Relaxed structures from a DFT study of a Ga vacancy near the interface of Si3N4 on the polar faces of Al0.25Ga0.75N

They can include metastable forms and reference structures, such as a clean host or a free molecule. Learned potentials proposed many of the starting structures, and made any amorphous part.

A periodic cell (Al20Ga54H21N146Si50, charge +1), relaxed in r2SCAN:
291
Lattice="11.4786 0 0 -0.4415 11.4701 0 -0.3003 -0.2072 23.7841" pbc="T T T"
H 7.225 10.308 0.002
N 10.19 1.199 0.458
N 0.031 6.626 0.541
N 9.167 4.406 0.673
N 6.974 1.979 0.766
N 3.821 2.713 0.83
N 0.742 3.523 0.83
N 6.083 5.026 0.766
N 2.111 8.893 0.826
N 10.551 9.674 0.797
N 4.289 11.076 0.768
N 1.629 0.408 0.925
N 8.294 7.362 0.915
N 5.227 8.038 0.89
N 3.089 5.8 0.951
N 7.449 10.417 0.981
Ga 8.725 2.498 1.222
Al 0.399 1.679 1.329
Ga 10.128 7.858 1.33
Al 9.233 10.958 1.281
Ga 6.521 0.275 1.406
Ga 3.352 0.89 1.429
Ga 5.676 3.187 1.39
Ga 10.938 4.866 1.4
Ga 7.829 5.563 1.447
Al 4.762 6.269 1.444
Ga 1.774 7.051 1.371
Al 0.822 10.178 1.399
Ga 2.566 4.085 1.455
Ga 6.971 8.626 1.521
Ga 3.887 9.325 1.483
N 0.369 1.757 3.234
N 8.77 2.512 3.228
N 9.208 10.929 3.198
N 6.5 0.199 3.347
N 5.646 3.317 3.346
N 10.948 4.833 3.314
N 10.091 7.844 3.289
N 0.837 10.074 3.311
N 3.472 0.951 3.37
N 2.569 4.056 3.399
N 7.818 5.533 3.37
N 4.813 6.323 3.363
N 1.726 7.104 3.357
N 6.927 8.605 3.426
N 3.876 9.312 3.405
Ga 1.671 0.438 3.917
Ga 10.102 1.241 3.863
Ga 6.975 2 3.905
Al 3.033 5.827 3.925
Ga 10.524 9.655 3.936
Ga 7.429 10.429 3.932
Ga 3.891 2.745 3.984
Ga 0.799 3.512 3.958
Ga 9.189 4.267 3.955
Al 6.075 5.049 3.967
Ga -0.044 6.603 3.981
Ga 8.314 7.34 3.959
Al 5.198 8.076 4.005
Al 2.115 8.853 3.989
Ga 4.318 11.133 4.019
N 10.135 1.244 5.785
N 2.998 5.84 5.848
N 1.681 0.454 5.878
N 6.962 1.933 5.873
N 3.89 2.74 5.929
N 0.782 3.541 5.917
N 9.238 4.255 5.941
N 6.099 5.032 5.856
N -0.035 6.544 5.917
N 8.307 7.349 5.885
N 5.175 8.127 5.887
N 2.132 8.841 5.882
N 10.488 9.675 5.909
N 7.385 10.456 5.879
N 4.327 11.111 5.965
Ga 8.761 2.411 6.44
Al 6.493 0.19 6.516
Ga 0.391 1.732 6.533
Ga 5.669 3.245 6.518
Ga 2.577 4.05 6.519
Al 10.987 4.793 6.51
Ga 7.866 5.552 6.478
Ga 4.773 6.318 6.513
Al 1.709 7.091 6.481
Ga 10.093 7.863 6.53
Ga 6.967 8.648 6.475
Al 3.857 9.351 6.523
Ga 9.164 10.989 6.46
Ga 3.431 0.951 6.568
Ga 0.8 10.14 6.593
N 9.173 0.14 8.29
N 8.725 1.757 8.306
N 6.375 0.164 8.421
N 11.044 4.755 8.415
N 7.811 5.53 8.423
N 1.744 7.086 8.375
N 10.059 7.725 8.388
N 6.959 8.672 8.433
N 3.908 9.291 8.415
N 3.422 1.023 8.534
N 0.498 1.715 8.526
N 5.67 3.259 8.489
N 2.65 4.018 8.489
N 4.856 6.309 8.478
N 0.992 10.24 8.484
Ga -0.016 6.671 9.017
Ga 8.33 7.431 9.002
Al 5.23 8.095 9.023
Ga 6.915 1.882 9.087
Al 3.921 2.753 9.104
Ga 9.305 4.628 9.095
Al 6.112 5.01 9.055
Ga 3.041 5.83 9.089
Ga 2.112 8.861 9.124
Ga 7.335 10.476 9.08
Ga 4.223 11.094 9.071
Al 1.748 0.434 9.199
Ga 0.903 3.52 9.152
Ga 10.339 1.215 9.289
N 9.219 4.316 10.94
N 6.151 5.005 10.949
N 0 6.655 10.947
N 8.357 7.397 10.915
N 5.231 8.097 10.915
N 3.932 2.776 11.013
N 2.986 5.856 11.046
N 7.468 10.432 11.035
N 4.266 11.046 11.024
N 1.723 0.479 11.143
N 7.06 1.974 11.051
N 2.182 8.818 11.101
N 10.129 1.313 11.152
N 0.852 3.506 11.152
Ga 11.016 4.884 11.543
Ga 10.127 7.956 11.541
Ga 6.476 0.154 11.595
Al 8.796 2.579 11.58
Ga 5.7 3.236 11.636
Ga 7.863 5.652 11.586
Ga 4.805 6.286 11.554
Ga 7.002 8.618 11.554
Al 3.931 9.264 11.611
N 10.581 9.806 11.63
Ga 3.514 0.979 11.72
Al 0.417 1.727 11.741
Al 1.684 7.091 11.68
Ga 2.64 4.075 11.784
Ga 9.153 11.028 11.848
Ga 0.963 10.136 11.932
H 3.861 1.183 13.319
H 0.289 1.562 13.309
N 6.104 -0.008 13.421
N 8.928 2.963 13.385
N 6.988 8.297 13.446
N 10.808 5.193 13.459
N 8.09 5.789 13.5
N 5.04 6.112 13.457
N 9.992 7.752 13.461
N 1.41 7.16 13.562
N 4.076 8.686 13.564
N 5.588 3.158 13.723
N 2.973 4.292 13.675
N 9.014 0.026 13.838
H -0.012 4.518 13.886
Si 9.158 4.573 13.944
H 4.278 9.625 13.949
N 1.64 9.846 13.861
H 6.561 3.388 13.958
Si 8.393 7.44 14.012
Si 5.502 7.632 14.049
Si -0.191 6.831 14.125
Si 4.588 4.662 14.224
H 0.461 2.661 14.315
Si 2.408 8.35 14.336
Si 5.561 1.335 14.414
H 9.321 11 14.377
Si 6.953 11.206 14.505
Si 8.819 1.743 14.579
N 0.558 3.407 15.021
N 7.23 1.407 15.139
Si 2.174 3.924 15.141
Si 0.913 10.607 15.131
N 1.525 0.814 15.382
N 10.681 10.646 15.537
N 9.208 4.334 15.61
N 3.365 2.756 15.716
N 8.477 7.886 15.71
N 4.647 0.468 15.768
N 10.093 1.85 15.769
N 5.701 7.662 15.761
N 6.585 10.189 15.797
N -0.377 6.798 15.873
Si 10.62 3.465 16.042
N 4.725 4.843 15.953
N 2.821 8.046 16.024
Si -0.107 0.811 16.136
Si 3.02 1.185 16.145
H 9.044 5.125 16.219
N 1.96 5.274 16.259
Si 7.042 8.604 16.303
Si 4.551 3.354 16.848
Si 9.811 7.597 16.755
Si 4.387 7.935 16.763
N 1.292 10.032 16.773
Si 5.267 10.878 16.785
H 6.419 2.06 16.919
Si 0.502 5.761 17.018
Si 3.457 5.407 17.064
Si -0.362 10.207 17.163
N 4.248 9.584 17.392
N 11.077 4.22 17.48
Si 2.513 9.168 17.469
N 5.698 2.363 17.581
H 6.814 6.05 17.691
N 2.592 1.366 17.791
N 10.304 8.923 17.801
N -0.148 0.327 17.862
N 9.399 6.443 17.942
N 6.854 0.129 18.036
N 4.072 6.708 17.963
N 7.087 8.773 18.014
N 3.498 4.011 18.054
H 2.014 0.636 18.182
H 8.735 2.15 18.519
N 0.607 6.754 18.452
Si 7.928 5.999 18.65
Si 7.372 10.367 18.741
Si 2.67 2.742 18.798
Si 10.06 3.892 18.917
Si 5.917 1.282 19.017
N 9.641 2.214 18.979
N 8.356 4.436 19.2
Si 10.565 6.522 19.231
N 2.111 8.85 19.199
Si 10.358 0.692 19.278
N 8.978 10.678 19.362
Si 10.109 9.304 19.504
Si 6.502 8.133 19.579
Si 4.28 6.286 19.688
N 4.977 -0.057 19.81
N 1.296 3.036 19.824
Si 1.607 7.274 19.808
N 10.933 4.988 19.938
N 3.812 2.31 19.98
N 5.425 4.909 20.02
N 2.567 5.865 20.133
N 7.498 6.867 20.104
N 4.895 7.931 20.133
N 6.4 2.485 20.232
N 9.898 7.778 20.177
N 6.638 9.762 20.176
Si 7.11 4.053 20.297
N 2.139 0.326 20.358
Si 1.716 10.07 20.438
Si 1.131 4.661 20.475
N -0.028 9.893 20.457
Si 3.771 0.748 20.649
Si 4.894 3.376 20.616
Si 4.78 9.744 20.661
Si 1.122 1.6 20.906
N 10.984 0.941 20.994
H -0.388 10.708 20.972
Si 8.692 7.381 21.328
N 0.702 7.374 21.421
H 0.166 8.242 21.383
N 3.134 9.883 21.53
Si 7.258 10.104 21.774
N 8.359 0.294 22.002
N 7.343 4.329 22.035
N 0.775 4.835 22.186
N 9.544 6.033 22.214
N 8.204 8.756 22.176
H 7.554 0.84 22.332
N 4.066 0.947 22.327
N 4.501 3.654 22.269
N 5.526 10.156 22.262
Si 9.799 1.262 22.367
N 1.66 2.298 22.394
N 10.103 3.043 22.368
H 5.465 6.146 22.394
Si -0.168 6.245 22.506
Si 8.952 4.41 22.686
Si 5.76 4.756 22.797
Si 4.041 10.832 22.808
Si 3.416 2.416 22.894
Si 0.362 3.355 22.892
H 1.884 8.666 23.588
H 10.199 9.433 23.557
H 7.94 7.301 23.687
H 4.951 7.886 23.653

A periodic cell (Al20Ga54H21N146Si50, charge +2, net moment 1 μB), relaxed in r2SCAN:
291
Lattice="11.4786 0 0 -0.4415 11.4701 0 -0.3003 -0.2072 23.7841" pbc="T T T"
H 7.223 10.323 0.013
N 10.196 1.208 0.468
N 0.042 6.63 0.535
N 9.177 4.409 0.684
N 6.993 1.984 0.799
N 3.835 2.72 0.833
N 0.749 3.525 0.838
N 6.09 5.028 0.767
N 2.134 8.894 0.798
N 10.562 9.683 0.791
N 4.307 11.086 0.774
N 1.642 0.431 0.921
N 8.297 7.367 0.909
N 5.24 8.04 0.896
N 3.099 5.803 0.958
N 7.457 10.423 0.992
Ga 8.748 2.499 1.226
Al 0.405 1.681 1.335
Ga 1.791 7.053 1.348
Ga 10.136 7.853 1.286
Al 0.855 10.193 1.348
Al 9.241 10.973 1.267
Ga 6.531 0.28 1.416
Ga 3.365 0.899 1.42
Ga 5.686 3.193 1.388
Ga 2.577 4.092 1.446
Ga 10.953 4.875 1.391
Ga 7.833 5.568 1.435
Al 4.765 6.268 1.435
Ga 6.98 8.632 1.516
Ga 3.901 9.333 1.469
N 9.224 10.94 3.199
N 0.359 1.75 3.263
N 8.793 2.513 3.259
N 10.966 4.844 3.316
N 10.1 7.835 3.262
N 0.894 10.081 3.256
N 6.53 0.203 3.374
N 3.501 0.953 3.372
N 5.665 3.319 3.357
N 2.577 4.048 3.401
N 7.827 5.545 3.369
N 4.825 6.324 3.363
N 1.733 7.111 3.361
N 6.942 8.609 3.437
N 3.9 9.321 3.398
Ga 10.586 9.656 3.804
Ga 1.697 0.439 3.886
Ga 10.101 1.237 3.906
Ga 6.997 2.011 3.913
Ga 0.809 3.513 3.945
Ga 9.203 4.284 3.934
Al 3.041 5.824 3.893
Ga 8.325 7.345 3.936
Ga 7.453 10.426 3.926
Ga 3.906 2.747 3.974
Al 6.085 5.053 3.96
Ga -0.029 6.611 3.953
Al 5.202 8.075 3.985
Al 2.142 8.86 3.966
Ga 4.343 11.137 4.022
N 10.617 9.667 5.728
N 2.987 5.835 5.834
N 1.708 0.469 5.861
N 10.103 1.202 5.914
N 6.996 1.949 5.903
N 3.903 2.747 5.927
N 0.77 3.545 5.917
N 9.252 4.291 5.905
N 6.109 5.041 5.856
N 8.329 7.37 5.909
N 5.163 8.118 5.868
N 2.168 8.846 5.864
N 7.437 10.434 5.916
N -0.047 6.576 5.963
N 4.38 11.122 5.987
Ga 10.13 7.945 6.346
Ga 9.277 10.848 6.355
Al 6.559 0.202 6.516
Ga 0.409 1.726 6.515
Ga 8.761 2.486 6.484
Ga 5.673 3.251 6.519
Ga 2.575 4.044 6.494
Al 10.978 4.8 6.492
Ga 7.873 5.556 6.463
Ga 4.761 6.311 6.49
Al 1.733 7.111 6.455
Ga 6.918 8.627 6.475
Al 3.873 9.363 6.517
Ga 3.457 0.958 6.559
Ga 0.862 10.154 6.571
N 9.466 8.682 8.164
N 9.131 9.878 8.19
N 6.581 0.189 8.433
N 8.762 2.496 8.448
N 10.989 4.774 8.409
N 7.83 5.573 8.416
N 1.755 7.103 8.36
N 6.757 8.577 8.431
N 3.878 9.32 8.41
N 3.431 1.009 8.529
N 0.431 1.689 8.511
N 5.653 3.27 8.488
N 2.621 3.996 8.473
N 4.811 6.282 8.463
N 0.888 10.214 8.463
Ga 9.181 4.351 9.037
Al 6.097 5.018 9.047
Ga 8.112 7.383 9.03
Al 5.098 8.06 9.041
Ga 6.974 1.975 9.105
Al 3.915 2.742 9.101
Ga 0.903 3.486 9.147
Ga 3.058 5.787 9.093
Ga 0.219 6.383 9.097
Ga 2.073 8.927 9.118
Ga 7.305 10.284 9.128
Ga 4.285 11.114 9.054
Al 1.713 0.377 9.166
Ga 10.183 1.528 9.213
N 9.19 4.313 10.949
N 6.131 5.008 10.94
N -0.032 6.657 10.922
N 8.342 7.398 10.898
N 5.189 8.079 10.925
N 3.904 2.776 11
N 2.947 5.844 11.035
N 4.268 11.047 11
N 1.688 0.448 11.104
N 10.063 1.286 11.068
N 7.037 1.981 11.067
N 0.811 3.489 11.133
N 2.164 8.824 11.096
N 7.44 10.409 11.054
Ga 6.451 0.173 11.605
Al 8.755 2.591 11.61
Ga 5.664 3.235 11.649
Ga 10.955 4.851 11.557
Ga 7.852 5.627 11.596
Ga 4.774 6.27 11.577
Ga 10.085 7.921 11.566
Ga 6.953 8.595 11.586
Al 3.917 9.272 11.622
Ga 3.482 0.974 11.707
Al 0.381 1.688 11.692
Al 1.684 7.103 11.696
N 10.556 9.792 11.695
Ga 2.612 4.058 11.804
Ga 9.091 11.048 11.882
Ga 0.994 10.144 11.974
H 3.709 1.129 13.282
H 0.19 1.498 13.253
N 6.097 0.03 13.431
N 8.943 2.961 13.396
N 6.975 8.284 13.449
N 10.804 5.211 13.455
N 8.087 5.787 13.495
N 5.013 6.113 13.46
N 9.987 7.794 13.46
N 1.395 7.177 13.55
N 4.066 8.698 13.565
N 5.574 3.154 13.725
N 2.95 4.29 13.663
N 9.016 0.022 13.831
H -0.011 4.54 13.894
N 1.624 9.854 13.86
H 6.544 3.403 13.951
Si 9.153 4.58 13.953
Si 8.386 7.433 14.019
H 4.267 9.631 13.966
Si -0.198 6.851 14.13
Si 5.484 7.623 14.061
Si 4.554 4.663 14.227
H 0.446 2.653 14.314
Si 2.4 8.354 14.346
H 9.323 10.999 14.385
Si 5.593 1.359 14.469
Si 6.947 11.209 14.512
Si 8.83 1.751 14.6
N 0.548 3.409 15
Si 2.173 3.909 15.133
Si 0.907 10.619 15.138
N 7.252 1.41 15.161
N 1.521 0.825 15.381
N 10.674 10.655 15.538
N 9.206 4.333 15.612
N 3.376 2.749 15.706
N 8.471 7.881 15.709
N 4.655 0.472 15.776
N 10.098 1.851 15.778
N 5.693 7.664 15.763
N 6.584 10.187 15.794
N -0.385 6.806 15.867
Si 10.623 3.469 16.044
N 4.71 4.847 15.95
N 2.811 8.048 16.021
Si -0.102 0.815 16.152
Si 3.021 1.191 16.152
H 9.034 5.114 16.234
N 1.951 5.268 16.246
Si 7.037 8.602 16.309
Si 9.806 7.599 16.761
Si 4.376 7.935 16.766
N 1.287 10.034 16.768
Si 5.265 10.874 16.797
H 6.433 2.086 16.942
Si 4.54 3.356 16.852
Si 0.503 5.763 17.016
Si 3.442 5.406 17.063
Si -0.367 10.206 17.166
N 4.245 9.583 17.394
N 11.08 4.222 17.477
Si 2.51 9.173 17.473
N 5.696 2.377 17.591
H 6.813 6.05 17.694
N 2.591 1.365 17.795
N 10.297 8.925 17.801
N -0.147 0.325 17.868
N 9.399 6.439 17.94
N 6.853 0.13 18.037
N 4.059 6.709 17.962
N 7.087 8.775 18.015
N 3.488 4.014 18.056
H 2.043 0.624 18.205
N 0.607 6.76 18.444
H 8.731 2.153 18.544
Si 7.928 5.998 18.654
Si 7.373 10.37 18.745
Si 2.669 2.743 18.801
Si 10.064 3.894 18.921
Si 5.915 1.285 19.021
N 9.646 2.215 18.983
N 8.358 4.435 19.202
Si 10.569 6.52 19.229
N 2.11 8.855 19.201
Si 10.36 0.693 19.285
N 8.979 10.679 19.367
Si 10.11 9.304 19.509
Si 6.503 8.131 19.581
Si 4.277 6.284 19.687
N 4.979 -0.058 19.815
N 1.295 3.034 19.827
Si 1.607 7.275 19.803
N 10.934 4.989 19.939
N 3.814 2.311 19.981
N 5.427 4.911 20.024
N 2.566 5.865 20.133
N 7.5 6.867 20.106
N 4.895 7.931 20.133
N 6.403 2.484 20.239
N 9.901 7.776 20.175
N 6.641 9.76 20.179
Si 7.112 4.052 20.299
N 2.142 0.326 20.366
Si 1.718 10.071 20.445
Si 1.131 4.661 20.473
N -0.028 9.895 20.462
Si 4.896 3.378 20.616
Si 3.774 0.749 20.653
Si 4.783 9.741 20.663
Si 1.128 1.602 20.911
N 10.988 0.943 21
H -0.387 10.71 20.976
Si 8.695 7.38 21.327
N 0.707 7.377 21.42
H 0.166 8.242 21.379
N 3.139 9.883 21.538
Si 7.265 10.101 21.776
N 8.368 0.291 22.012
N 7.349 4.329 22.04
N 0.78 4.836 22.187
N 9.547 6.036 22.221
N 8.211 8.753 22.184
H 7.559 0.842 22.322
N 4.074 0.951 22.332
N 4.507 3.657 22.271
N 5.535 10.154 22.268
Si 9.806 1.267 22.362
N 1.668 2.303 22.398
N 10.108 3.045 22.378
H 5.473 6.153 22.401
Si -0.162 6.245 22.493
Si 8.959 4.411 22.686
Si 5.765 4.759 22.793
Si 4.052 10.836 22.807
Si 3.423 2.421 22.894
Si 0.371 3.357 22.894
H 1.926 8.647 23.562
H 10.193 9.446 23.551
H 7.929 7.313 23.68
H 4.969 7.887 23.658

A periodic cell (Al20Ga54H21N146Si50, charge +2, net moment 1 μB), relaxed in r2SCAN:
291
Lattice="11.4786 0 0 -0.4415 11.4701 0 -0.3003 -0.2072 23.7841" pbc="T T T"
H 7.207 10.327 0.011
N 10.188 1.205 0.467
N 0.034 6.63 0.533
N 9.167 4.408 0.675
N 6.979 1.985 0.789
N 3.824 2.717 0.829
N 0.74 3.523 0.834
N 6.08 5.03 0.761
N 10.553 9.684 0.829
N 4.297 11.082 0.772
N 3.096 5.799 0.948
N 8.288 7.37 0.905
N 5.233 8.041 0.897
N 2.109 8.904 0.859
N 1.623 0.415 1.038
N 7.446 10.425 0.99
Ga 8.732 2.503 1.225
Al 0.378 1.693 1.345
Ga 1.782 7.038 1.346
Ga 10.124 7.848 1.298
Al 9.224 10.976 1.274
Ga 6.524 0.284 1.416
Ga 3.372 0.901 1.418
Ga 5.678 3.197 1.384
Ga 2.567 4.091 1.444
Ga 10.94 4.872 1.385
Ga 7.824 5.57 1.428
Al 4.758 6.268 1.436
Al 0.82 10.177 1.437
Ga 6.975 8.634 1.524
Ga 3.902 9.332 1.472
N 8.772 2.518 3.249
N 9.193 10.95 3.205
N 0.319 1.775 3.27
N 10.949 4.848 3.301
N 10.081 7.834 3.272
N 6.509 0.211 3.371
N 3.494 0.961 3.377
N 5.647 3.326 3.351
N 2.561 4.048 3.401
N 7.811 5.544 3.354
N 4.815 6.331 3.366
N 1.727 7.096 3.353
N 6.936 8.619 3.44
N 3.894 9.32 3.407
N 0.83 10.066 3.397
Ga 1.675 0.497 3.812
Ga 10.065 1.244 3.929
Ga 6.981 2.021 3.914
Ga 9.187 4.29 3.936
Al 3.037 5.818 3.902
Al 2.157 8.816 3.935
Ga 10.452 9.639 3.874
Ga 7.432 10.44 3.949
Ga 3.897 2.76 3.978
Ga 0.786 3.532 3.955
Al 6.077 5.058 3.961
Ga -0.045 6.605 3.965
Ga 8.308 7.333 3.952
Al 5.212 8.075 4.001
Ga 4.333 11.143 4.021
N 2.992 5.837 5.842
N 1.68 0.481 5.868
N 10.071 1.226 5.898
N 6.969 1.962 5.893
N 3.88 2.742 5.93
N 0.761 3.536 5.918
N 9.241 4.305 5.892
N 6.095 5.044 5.851
N -0.031 6.554 5.913
N 8.315 7.36 5.885
N 5.178 8.133 5.891
N 2.16 8.835 5.874
N 10.453 9.667 5.882
N 7.399 10.464 5.917
Ga 0.795 10.137 6.035
N 4.346 11.126 5.985
Al 6.524 0.225 6.52
Ga 3.444 0.96 6.546
Ga 0.353 1.74 6.539
Ga 8.735 2.516 6.499
Ga 5.657 3.265 6.52
Ga 2.555 4.043 6.508
Al 10.969 4.802 6.508
Ga 7.862 5.563 6.488
Ga 4.769 6.316 6.505
Al 1.707 7.071 6.468
Ga 10.094 7.848 6.516
Ga 6.974 8.644 6.484
Al 3.89 9.367 6.509
Ga 9.146 10.953 6.606
N 6.517 0.226 8.428
N 8.741 2.501 8.443
N 10.994 4.769 8.407
N 7.818 5.555 8.425
N 1.732 7.07 8.368
N 10.106 7.811 8.4
N 6.98 8.669 8.435
N 3.915 9.329 8.411
N 3.393 0.974 8.526
N 0.365 1.646 8.521
N 5.615 3.288 8.483
N 2.591 3.975 8.479
N 4.83 6.324 8.473
N 0.544 10.107 8.779
Ga 9.195 4.317 9.019
Al 6.111 5.035 9.047
Ga -0.057 6.597 9.016
Ga 8.351 7.378 8.992
Al 5.273 8.092 9.027
Ga 7.484 10.466 9.045
Ga 10.003 1.152 9.069
Ga 6.965 2.012 9.086
Al 3.903 2.757 9.104
Ga 0.809 3.515 9.134
Ga 3.041 5.761 9.092
N 10.947 9.855 9.078
Ga 4.315 11.133 9.089
Ga 2.351 8.63 9.225
Al 1.73 0.631 9.272
N 9.205 4.316 10.941
N 6.138 5.006 10.94
N 0.006 6.647 10.938
N 8.361 7.392 10.901
N 5.224 8.1 10.908
N 10.056 1.257 11.018
N 3.906 2.758 10.999
N 2.974 5.84 11.033
N 7.479 10.429 11.018
N 4.277 11.054 11.018
N 1.688 0.442 11.122
N 7.041 1.991 11.051
N 0.816 3.478 11.129
N 2.198 8.814 11.114
Ga 10.973 4.868 11.526
Ga 7.011 8.608 11.546
Ga 6.491 0.183 11.591
Al 8.787 2.582 11.564
Ga 5.676 3.238 11.64
Ga 7.874 5.629 11.572
Ga 4.799 6.276 11.562
Ga 10.111 7.89 11.558
Ga 3.5 0.976 11.745
Al 0.323 1.699 11.668
Al 1.678 7.053 11.707
Al 3.972 9.282 11.655
N 10.576 9.774 11.739
Ga 2.608 4.049 11.794
Ga 9.114 11.055 11.886
Ga 0.995 10.134 12.024
H 0.178 1.47 13.232
H 3.658 1.111 13.309
N 6.114 0.04 13.422
N 8.961 2.946 13.371
N 10.817 5.204 13.448
N 6.993 8.293 13.432
N 8.102 5.785 13.487
N 5.025 6.117 13.452
N 10.004 7.786 13.463
N 1.413 7.172 13.559
N 4.086 8.699 13.569
N 5.582 3.152 13.723
N 2.959 4.29 13.655
N 9.028 0.014 13.836
H 6.555 3.406 13.937
H 0.001 4.53 13.875
Si 9.168 4.569 13.929
N 1.652 9.849 13.867
Si 8.397 7.431 14.008
H 4.284 9.626 13.984
Si -0.187 6.836 14.129
Si 5.511 7.623 14.05
Si 4.563 4.667 14.218
H 0.459 2.643 14.309
Si 2.42 8.34 14.351
H 9.332 10.99 14.39
Si 5.628 1.366 14.474
Si 6.962 11.205 14.507
Si 8.849 1.747 14.583
N 0.561 3.397 14.996
Si 2.183 3.906 15.125
Si 0.923 10.613 15.143
N 7.272 1.409 15.162
N 1.536 0.817 15.379
N 10.691 10.646 15.535
N 9.214 4.318 15.592
N 3.387 2.748 15.701
N 8.481 7.88 15.703
N 4.671 0.474 15.77
N 10.111 1.843 15.771
N 5.708 7.662 15.757
N 6.593 10.187 15.792
N 4.716 4.848 15.945
N -0.375 6.798 15.868
Si 10.631 3.463 16.033
N 2.826 8.041 16.023
Si -0.091 0.809 16.146
Si 3.035 1.19 16.147
H 9.031 5.101 16.208
N 1.956 5.263 16.243
Si 7.049 8.601 16.304
Si 4.549 3.357 16.846
Si 9.812 7.592 16.754
Si 4.393 7.931 16.763
N 1.299 10.025 16.77
Si 5.276 10.873 16.792
H 6.444 2.088 16.945
Si 0.508 5.755 17.013
Si 3.448 5.405 17.058
Si -0.357 10.199 17.164
N 4.257 9.58 17.391
N 11.082 4.216 17.471
Si 2.524 9.166 17.474
N 5.704 2.378 17.59
H 6.815 6.048 17.69
N 2.601 1.361 17.79
N 10.305 8.918 17.798
N -0.139 0.318 17.864
N 9.402 6.435 17.936
N 6.858 0.128 18.037
N 4.069 6.705 17.96
N 7.092 8.773 18.012
N 3.494 4.012 18.053
H 2.051 0.62 18.197
N 0.612 6.752 18.443
H 8.74 2.144 18.52
Si 7.931 5.994 18.648
Si 7.377 10.366 18.743
Si 2.674 2.74 18.795
Si 10.065 3.888 18.912
Si 5.919 1.282 19.019
N 9.647 2.209 18.976
N 8.359 4.431 19.198
Si 10.571 6.514 19.225
N 2.117 8.848 19.2
Si 10.362 0.687 19.277
N 8.983 10.673 19.363
Si 10.113 9.298 19.503
Si 6.506 8.127 19.577
Si 4.28 6.28 19.684
N 4.982 -0.062 19.815
N 1.301 3.029 19.826
Si 1.61 7.269 19.801
N 10.935 4.982 19.934
N 3.815 2.306 19.979
N 5.428 4.906 20.024
N 2.569 5.861 20.132
N 7.502 6.863 20.102
N 4.898 7.927 20.131
N 6.404 2.48 20.239
N 9.903 7.771 20.173
N 6.643 9.756 20.178
Si 7.111 4.05 20.294
N 2.143 0.32 20.363
Si 1.72 10.065 20.441
Si 1.131 4.656 20.469
N -0.025 9.889 20.459
Si 3.775 0.745 20.649
Si 4.897 3.373 20.613
Si 4.785 9.736 20.661
Si 1.127 1.596 20.905
N 10.987 0.938 20.996
H -0.385 10.705 20.97
Si 8.696 7.376 21.323
N 0.708 7.371 21.42
H 0.166 8.235 21.377
N 3.139 9.878 21.538
Si 7.267 10.095 21.774
N 8.366 0.287 22.007
N 7.343 4.329 22.035
N 0.778 4.829 22.185
N 9.546 6.031 22.216
N 8.214 8.749 22.184
H 7.554 0.84 22.308
N 4.068 0.946 22.332
N 4.501 3.654 22.268
N 5.535 10.15 22.268
Si 9.801 1.264 22.355
N 1.658 2.286 22.403
N 10.102 3.04 22.373
H 5.465 6.154 22.394
Si -0.165 6.24 22.489
Si 8.952 4.409 22.68
Si 5.758 4.76 22.787
Si 4.051 10.831 22.802
Si 3.418 2.419 22.889
Si 0.363 3.35 22.889
H 1.866 8.698 23.619
H 10.229 9.459 23.586
H 7.926 7.326 23.678
H 4.965 7.889 23.659
